According to HISS, the (100) surface of Cd4HgSSe4 [Imm2] (4.3 Å film) has an electron affinity of 3.73 eV.

According to r2SCAN, the (010) surface of YSc5S6 [C2/m] (11.0 Å film) has a specific surface energy of 1.06 J/m².

At the r2SCAN level, a neutral C vacancy (V_C) (next to 6 Nb) in Nb3CrAl2C2 (niobium chromium aluminum carbide) [P3m1] (32-atom cell) shows a mean radial shift ⟨Δr⟩ of the defect's first neighbours (negative if inward) of 0.012 Å and a max. displacement of host atoms of 0.033 Å.

According to PBEsol, Ge2Te2S [Cmc2_1] has a calculated VBM–CBM gap of 0.00 eV.

At the r²SCAN-L level, Sr3Ca2Sb3 (strontium calcium antimonide) [P6_3/mcm] shows a N(E) within ~0.4 eV of E_F of 0.294 states/eV per atom.

As measured, GaN (P63mc) has a work function of 4.1 eV. At the HSE12 level, the (110) surface of rock-salt gallium nitride [Fm-3m] (4.5 Å film) shows a work function of 4.96 eV.

According to SevenNet-0 (machine-learned potential), the (010) surface of Cr-Au-Ag compound CrAu8Ag2 [P-1] (9.8 Å film) (remark: not the ground state) has a specific surface energy of 0.83 J/m².

According to r²SCAN+SOC, LiMoOsAl [F-43m] has a N(E) within ~0.2 eV of E_F of 0.111 states/eV per atom.